Simulation summary

[r2SCAN+rVV10] bare (110) face of RuAl, surface Ru atom (bonded to 6 Al and 4 Ru, and to 2 C of the adsorbate; 0.2 Å above the adsorbate-free surface's top heavy atom) beside intact adsorbed tricarbonyl(1,3-cyclohexadiene)ruthenium, coverage 1.00 per nm²: shortest Ru–Al bond length = 2.59 angstrom, length of the longest ruthenium–aluminum bond = 2.74 angstrom, minimum Ru–Ru bond length = 2.92 angstrom, maximum Ru–Ru bond length = 3.12 angstrom, minimum substrate–adsorbate bond length d(Ru–C) = 2.05 angstrom, length of the longest ruthenium–carbon bond to the adsorbed species = 2.17 angstrom